rev-vdW-DF2 run on reaction WOCl4* + B* → WOCl3* + BCl* on the W(110) surface (remark: the barrier may be far too high, as the path may not begin at the reactant's lowest pose) finished: TS W···Cl distance (bond cleavage) = 2.77 Å, Cl-B bond length in the transition state (forming bond) = 2.27 Å, TS imaginary mode frequency with a frozen slab (absolute value) = 208 1/cm, net adsorbate charge at the transition state from Bader analysis = -2.36 e, change in forward activation energy on including zero-point energy = -0.02 eV
rev-vdW-DF2 run on reaction WCl6* + SiCl3* → WCl5* + SiCl4* on the Si-terminated tetragonal WSi2(112) surface (remark: a lower path, on which other bonds change too, may exist; a much lower path may exist; DFT didn't follow the whole path; further bonds break past the saddle) finished: TS W···Cl distance (bond cleavage) = 2.41 Å, Cl-Si bond length in the transition state (forming bond) = 2.81 Å, TS imaginary mode frequency with a frozen slab (absolute value) = 160 1/cm, net adsorbate charge at the transition state from Bader analysis = -1.60 e, change in forward activation energy on including zero-point energy = -0.02 eV